Simulation summary

| compound | case | theory | remark | TS Al···I distance (bond cleavage) [Å] | transition-state imaginary-mode wavenumber with immobile slab atoms, sign dropped [cm^-1] | net adsorbate charge at the transition state from Bader analysis [e] | change in forward activation energy on including zero-point energy [eV] |
|---|---|---|---|---|---|---|---|
| reaction AlI3* → AlI2* + I* on Al-terminated θ-CuAl2(001) precovered with 1.1 iPr-amd per nm² | 1.83 nm² cell, iPr-amd: N,N'-diisopropylacetamidinate | rev-vdW-DF2 | the surface itself rearranges; the layer rearranges into a higher form than its reference, and a lower one may exist | 3.18 | 41 | -1.31 | -0.01 |